Computed values

At the r2SCAN meta-GGA level, CrNbS₄ (chromium niobium sulfide) (Cmmm) (spins alternating (001) planes) (remark: doubtful: it includes the strain energy of another functional's geometry) shows a ΔE vs. ferromagnetic start of 45.91 meV per Cr atom. At the DFT (PBE) level, CrTaO4 (I41md) (no spin) (remark: doubtful: it includes the strain energy of another functional's geometry) shows a ΔE vs. ferromagnetic start of 1546 meV per Cr atom. According to HSE06 hybrid DFT, AuAlCr4S8 (F-43m) (no spin) (remark: doubtful: it includes the strain energy of another functional's geometry) has a ΔE vs. ferromagnetic start of 2261 meV per Cr atom. At the PBE+U level, AgCrF3 (I4/mcm) (no spin) (remark: doubtful: it includes the strain energy of another functional's geometry) shows a ΔE vs. ferromagnetic start of 4120 meV per Cr atom. At the LDA (VWN) level, CrTaTe₄ (chromium tantalum telluride) (P2/m) (no spin) (remark: doubtful: it includes the strain energy of another functional's geometry) shows a ΔE vs. ferromagnetic start of 193.3 meV per Cr atom. At the DFT (PBEsol) level, LaCrGe3 (P63/mmc) (no spin) (remark: doubtful: it includes the strain energy of another functional's geometry) shows a ΔE vs. ferromagnetic start of 109.4 meV per Cr atom. According to DFT (PBE), BaCaCr2O6 (P4/mmm) (no spin) (remark: doubtful: it includes the strain energy of another functional's geometry) has a ΔE vs. ferromagnetic start of 210.5 meV per Cr atom. According to DFT-LDA, Cr₂PBr₂I (Pmm2) (spins alternating (010) planes) (remark: doubtful: it includes the strain energy of another functional's geometry) has a ΔE vs. ferromagnetic start of 58.82 meV per Cr atom. At the DFT-LDA level, chromium(II,III) fluoride (C2/c) (no spin) (remark: doubtful: it includes the strain energy of another functional's geometry) shows a ΔE vs. ferromagnetic start of 1534 meV per Cr atom. According to r2SCAN meta-GGA, Ta3NbCr2N6 (Pm) (no spin) (remark: doubtful: it includes the strain energy of another functional's geometry) has a ΔE vs. ferromagnetic start of 431.1 meV per Cr atom. According to DFT (PBE), Cr₂OSe (P4̄m2) (spins alternating (100) planes) (remark: doubtful: it includes the strain energy of another functional's geometry) has a ΔE vs. ferromagnetic start of -69.80 meV per Cr atom. At the DFT-LDA level, NiAs-type chromium antimonide (P6₃/mmc) (no spin) (remark: doubtful: it includes the strain energy of another functional's geometry) shows a ΔE vs. ferromagnetic start of 80.00 meV per Cr atom. At the r2SCAN+rVV10 level, LaCrO3 (Pnma) (spins alternating (010) planes) (remark: doubtful: it includes the strain energy of another functional's geometry) shows a ΔE vs. ferromagnetic start of -35.50 meV per Cr atom. According to LDA (VWN), silver chromium diselenide (R3m) (no spin) (remark: doubtful: it includes the strain energy of another functional's geometry) has a ΔE vs. ferromagnetic start of 387.6 meV per Cr atom. At the AM05 level, high-temperature clinopyroxene LiCrSi₂O₆ (spins alternating (001) planes) (remark: doubtful: it includes the strain energy of another functional's geometry) shows a ΔE vs. ferromagnetic start of -4.23 meV per Cr atom. At the MS2 level, calcite-type chromium borate (no spin) (remark: doubtful: it includes the strain energy of another functional's geometry) shows a ΔE vs. ferromagnetic start of 2280 meV per Cr atom.